Computed values

m-ZrO₂, pair made of a Ti-for-Zr substitution and an O vacancy, charge -1, spin 1/2, on the O site with 3 Zr at a mean 2.09 Å, about C1 symmetry, nucleus: Zr with 6 O at 2.04 to 2.29 Å, 3.85 Å from the atom with the most spin by hybrid DFT (HSE06) (remark: not checked against measurements; the sign means little, as η is near 1) => ⁹¹Zr nuclear quadrupole coupling constant (NQCC) 39.0 MHz, EFG asymmetry parameter η 0.96
ordered Hf₀.₅Zr₀.₅O₂ (Pc), pair made of an Al-for-Hf substitution and a La-for-Hf substitution, polar orthorhombic phase, Hf and Zr in alternate (001) planes, charge -1, spin 1/2, about C1 symmetry, nucleus: Zr with 7 O at 2.02 to 2.28 Å, 2.28 Å from the atom with the most spin by hybrid DFT (HSE06) (remark: this charge is never the stable one) => ⁹¹Zr nuclear quadrupole coupling constant (NQCC) -35.8 MHz, EFG asymmetry parameter η 0.85, net spin within the atom's Voronoi cell -0.007 electrons, atomic s spin population ρs (PAW sphere) -0.002 electrons, d-projected spin magnetization within the atom's PAW sphere -0.005 electrons